First-principles data

| Compound | Theory | Remark | Result | expt. |
|---|---|---|---|---|
| film of Au(111) on KBr(001) | r2SCAN+rVV10 | this method failed a lab check: a work of adhesion's change between two substrates | reversible work per unit area to separate the interface into two free surfaces 0.43 J/m^2; effective work of adhesion min(W_sep, 2γ_metal) 0.43 J/m^2; contact angle 130 deg | - |
| film of Cu(111) on diamond-type C(001) | r2SCAN+rVV10 | this method failed its lab check | reversible work per unit area to separate the interface into two free surfaces 2.74 J/m^2; effective work of adhesion min(W_sep, 2γ_metal) 2.74 J/m^2; contact angle 61 deg | Cu on C (diamond): work of adhesion = 0.23 J/m² (liquid metal, contact angle) |
| TiAl(101) (P4/mmm) covered by Ta2AlC(0001) (P6_3/mmc) | r2SCAN+rVV10 | - | work per unit area to separate the interface into two free surfaces 4.57 J/m^2; minimum atom–atom distance between film and substrate 2.65 angstrom; work function difference (film minus the substrate) 0.65 eV | - |
| PtCoO2(0001) (R-3m) covered by LaRh2(111) (Fd-3m) | r2SCAN+rVV10 | - | work per unit area to separate the interface into two free surfaces 4.09 J/m^2; minimum atom–atom distance between film and substrate 2.00 angstrom; work function difference (film minus the substrate) -4.93 eV | - |
| BaTiO3(100) (P4mm) covered by Si(110) (Fd-3m) | r2SCAN+rVV10 | - | work per unit area to separate the interface into two free surfaces 1.46 J/m^2; minimum atom–atom distance between film and substrate 1.65 angstrom; interface dipole barrier 0.56 eV | - |
| film of Sb(0001) on TaN-ended ε-TaN-type TaN(0001) | r2SCAN+rVV10 | - | reversible work per unit area to separate the interface into two free surfaces 0.67 J/m^2; effective work of adhesion min(W_sep, 2γ_metal) 0.60 J/m^2; contact angle 0 deg; equilibrium interfacial distance d0 2.77 angstrom | - |
| CuZn(110) on TiO2(001) (brookite structure) | r2SCAN+rVV10 | this method failed a lab check: a work of adhesion's change between two substrates | reversible work per unit area to separate the interface into two free surfaces 0.93 J/m^2; effective work of adhesion min(W_sep, 2γ_metal) 0.93 J/m^2; contact angle 115 deg | - |
| Xe(110) (Fm-3m) covered by InN(11-20) (P6_3mc) | r2SCAN+rVV10 | - | work per unit area to separate the interface into two free surfaces 0.21 J/m^2; minimum atom–atom distance between film and substrate 3.42 angstrom; interface dipole barrier 0.51 eV | - |
| CaSb2O6(10-11) (P-31m) covered by Zn3Mo2O9(001) (P2_1/m) | r2SCAN+rVV10 | - | work per unit area to separate the interface into two free surfaces 1.03 J/m^2; minimum atom–atom distance between film and substrate 1.99 angstrom; interface dipole barrier -0.25 eV | - |
| Fm-3m RbH(100) on Pnma GeS(100) | r2SCAN+rVV10 | - | work per unit area to separate the interface into two free surfaces 0.35 J/m^2; minimum atom–atom distance between film and substrate 1.68 angstrom; interface dipole barrier -1.67 eV | - |
| InP(100) (F-43m) covered by ZnAl2Te4(100) (I-4) | r2SCAN+rVV10 | - | work per unit area to separate the interface into two free surfaces 0.75 J/m^2; minimum atom–atom distance between film and substrate 2.27 angstrom; interface dipole barrier 0.20 eV | - |
| film of W(110) on BaO(001) | r2SCAN+rVV10 | this method failed a lab check: a work of adhesion's change between two substrates | reversible work per unit area to separate the interface into two free surfaces 1.40 J/m^2; effective work of adhesion min(W_sep, 2γ_metal) 1.40 J/m^2; contact angle 130 deg | - |
| ZnO(0001)A (P6_3mc) covered by MoS2(0001) (P6_3/mmc) | r2SCAN+rVV10 | - | work per unit area to separate the interface into two free surfaces 0.63 J/m^2; minimum atom–atom distance between film and substrate 2.60 angstrom; interface dipole barrier -0.29 eV | - |
| Pm-3m BaNbO3(100) on Pm-3m SrMg(100) | r2SCAN+rVV10 | - | work per unit area to separate the interface into two free surfaces 2.25 J/m^2; minimum atom–atom distance between film and substrate 2.63 angstrom; work function difference (film minus the substrate) -0.12 eV | - |
| WS2(0001) (P6_3/mmc) covered by Cu3TaS4(110) (P-43m) | r2SCAN+rVV10 | - | work per unit area to separate the interface into two free surfaces 0.38 J/m^2; minimum atom–atom distance between film and substrate 2.20 angstrom; interface dipole barrier 0.46 eV | - |
| ZnTe(110) (F-43m) covered by CdSnAs2(110) (I-42d) | r2SCAN+rVV10 | - | reversible work per unit area to separate the interface into two free surfaces 1.06 J/m^2; d_min across the interface 2.39 angstrom; interface dipole potential step -0.03 eV | - |